DFT results

Formula	System	Method	Remark	Hf 4f7/2 core ionization energy (relative to the vacuum level of the surface with no adsorbate, calibrated using one experimental peak) [eV]
fluorinated monoclinic HfO2(-111), with 18.3 F per nm²	surface Hf atom (bonded to 4 F and 4 O; 2.2 Å below the adsorbate-free surface's top heavy atom; one of 2 alike) beside intact adsorbed TiCl4, coverage 0.76 per nm²	HSE06 ΔSCF on r2SCAN+rVV10 geometries	its lab check passed, but had no case like this; the surface is metastable, as it has a lower form; partly dissociated, with a bond stretched by over 18%; its calibration, in a metal, may not carry over; a bond of the surface opens; less sure for a transition metal in a compound	24.89